DFT results

- La$_{4}$N$_{3}$F$_{3}$ [#10]: PET-MAD-S 1.6 (machine-learned potential) (remark: without LO-TO splitting) highest-frequency Γ mode without LO–TO splitting 555 cm-1
- PtNiSi$_{2}$ [#31], under uniaxial strain of -0.5% in the [010] direction: PBEsol density of electronic states g(E) within roughly 0.2 eV on either side of the Fermi level 0.266 states/eV per atom, strain-induced change in total energy 0.220 meV/atom, uniaxial tensile stress (negative in compression) -0.887 GPa
- SnPtS$_{2}$Se$_{2}$, 2D sheet, in-plane strain: +2.4%, biaxial: HSE06 calculated direct gap E$_{g}$,dir 1.928 eV
- TiO$_{2}$ (titanium dioxide) [#227], under uniaxial strain of -2.4% in the [001] direction: PET-MAD-S 1.6 (machine-learned potential) strain-induced change in total energy 1.261 meV/atom, uniaxial tensile stress (negative in compression) -0.662 GPa